First-principles data

Formula & Symmetry & System & Theory & Remark & Result & expt. \\
\hline
TaNbP$_4$ & Cm, no. 8 & (010) surface plane, 9.9 Å thick & PBE & - & work function Φ 4.48 eV & - \\
CdZnSSe & P3m1, no. 156 & (11$\bar{2}$0) surface plane, 8.2 Å thick & PBE & - & ionization potential 5.89 eV & - \\
Nb$_6$AlIn & Pm$\bar{3}$, no. 200 & - & PBE & - & mean atomic volume 18.1 Å³ per atom & - \\
TaTe$_4$ (tantalum tetratelluride) & P4/mcc, no. 124 & (110) surface plane, 18.4 Å thick & r2SCAN & - & work function Φ 3.92 eV & - \\
MoTeSe & C2/m, no. 12 & - & rev-vdW-DF2 & - & mean atomic volume 23.1 Å³ per atom & - \\
YTaGa6 & I4mm & (100) surface, 4.0 Å film & PBE & doubtful: the cells may differ in a second way, such as a distortion that only some of them made, so their differences needn't come from the stated change & mean density of states in a window of roughly ±0.2 eV centred on E$_F$ 0.562 states/eV per atom & - \\
NbW$_3$O$_8$ & C222, no. 21 & - & revPBE & - & mean density of states in a window of roughly ±0.4 eV centred on E$_F$ 0.285 states/eV per atom; mixing energy relative to NbO$_2$ and WO$_2$ in the I41/amd structure -12.43 meV atom⁻¹ & - \\
CdZn$_2$Te$_3$ & P3m1, no. 156 & - & bond-order (force field) & - & mean atomic volume 29.5 Å³ per atom & - \\
PdSi (palladium monosilicide) & P2$_1$3, no. 198 & As atom occupying a Si lattice site, site fraction 1/16 & PBE & - & mean density of states in a window of roughly ±0.4 eV centred on E$_F$ 0.384 states/eV per atom & - \\
Fe$_3$Co$_2$ & - & slab model of the (0001) surface, ~8 Å slab cut parallel to {111} of the cubic parent structure, with Ni occupying the outermost Co sites & PBE & - & ⟨d$_{NN}$⟩ 2.383 Å; thickness d from the bottommost to the topmost atom 7.054 Å; nearest-neighbour separation between a substitutional atom and the host film 2.305 Å & - \\
Al$_4$P$_2$AsSb & R3m, no. 160 & (11$\bar{2}$0) surface plane, 6.0 Å thick & PBE+D3(BJ) & - & ionization potential 5.15 eV & - \\
Sc$_2$GaN$_3$ & P$\bar{3}$m1, no. 164 & - & r2SCAN & - & calculated widest band gap in the vicinity of the Fermi level 1.184 eV; calculated highest occupied to lowest unoccupied eigenvalue gap 1.184 eV & - \\
SnGeSi14 & P-42m & neutral Si vacancy (site 1 of 5), 32-atom cell, from the pure elements & PBE & doubtful: it includes the strain energy of another functional's geometry & E$_{form}$ 2.84 eV & - \\
K (potassium) & Im$\bar{3}$m, no. 229 & (001) surface plane, 13.0 Å thick & LDA & - & surface energy γ 0.27 J m-2 & K (bcc, Im-3m): mean surface energy 0.149 J/m² \\
CoAg2Cu & C2/m & (010) surface, 8.0 Å film & PBEsol & - & mean density of states in a window of roughly ±0.2 eV centred on E$_F$ 0.830 states/eV per atom; spin polarisation in the vicinity of the Fermi level -60.86 %; maximum local spin moment 1.731 μ_B & - \\
Al8Se7S & Pm & I substituting for Se (site 5 of 7), 1 in 14 & rev-vdW-DF2 & doubtful: the moment doesn't fit the electron count, so bands are partly filled on this k-mesh & calculated widest band gap in the vicinity of the Fermi level 0.554 eV; calculated highest occupied to lowest unoccupied eigenvalue gap 0.000 eV & - \\